Computed values

alpha-cristobalite SiO2 (101) surface carrying 4.9 × 10¹⁴ single silanols/cm², band of the bend of CH bonded to two C and Ru (mixed with the Si-O stretch of OH bonded to Ru and Si; the 5th highest in wavenumber of 5 such; 6 modes per cell) at the reacting site before the step O-Ru(C5H5)* + H2O + H2O → O-Ru(OH)* + CpH + H2O (earlier: RuCp2 binds at O-H and loses Cp as CpH), 1.6 nm² supercell; DFT-PBEsol (remark: not checked against measurements); surface-normal component of the infrared intensity per cell 28 km/mol